monoclinic Se₅SiY₅ [C2/m], (100) surface plane, 6.1 Å thick film | HSE12 (remark: doubtful: it includes the strain energy of another functional's geometry) | specific surface energy 1.3 J m⁻²
Ir6CoGa5 [Immm], (001) surface, 12.7 Å film | DFT-r2SCAN (remark: doubtful: it includes the strain energy of another functional's geometry) | specific surface energy 1.5 J m⁻²